Simulation summary

PbIrNb (space group F-43m, #216) | HSE06 | calculated Eg (direct): 1.944 eV | hole effective mass (harmonic mean over directions): 0.649 m_e
MoZrC (space group P31m, #157) | r²SCAN | formation enthalpy: -0.48 eV atom⁻¹
InB4P5 (space group Imm2, #44) | GFN1-xTB (tight binding) (remark: doubtful: it relaxed to a cell whose proportions differ from the given one's by over 8%) | cell volume per atom: 14.0 Å³ per atom
Cu3HgPd2 (space group P4/mmm, #123) | PET-OMAD-S (machine-learned potential) | formation enthalpy: -0.07 eV atom⁻¹
AuCaSb (space group P63mc, #186), uniaxial strain ∥ [1-100]: +2.4% | revTPSS | N(E) within ~0.2 eV of EF: 0.078 states/eV per atom
sulfuric anhydride (space group P21/c, #14) | HSE06+D3(BJ) | calculated Eg (direct): 7.850 eV
Bi2Ca4BaO2 (space group Pmm2, #25) | HISS+SOC | hole effective mass (harmonic mean over directions): 0.147 m_e | G_VRH: 26.00 GPa | VRH-averaged elastic modulus E: 66.51 GPa | highest phonon frequency at q = 0 for the cell used in the calculation: 445.6 cm-1 | Poisson's ratio (Voigt–Reuss–Hill average): 0.279 | polycrystalline longitudinal elastic wave velocity vl: 4.023 km/s
CoRhYP2 (space group I-4m2, #119), fixed CaRhCoP2 cell | r²SCAN | net magnetic moment μ: 0.29 μ_B/atom
Sr4As2HBr (space group R-3m, #166) | r²SCAN | static dielectric constant: 19.5
ZnIn2SnN4 (space group I-4) | r2SCAN+rVV10 | cell volume per atom: 14.4 Å³ per atom
RuW2Ti2 (space group I4/mmm, #139) | PET-OMat-S (machine-learned potential) | cell volume per atom: 15.5 Å³ per atom
CdLiPS4 (space group I-4, #82) | optB88-vdW | calculated Eg (direct): 2.832 eV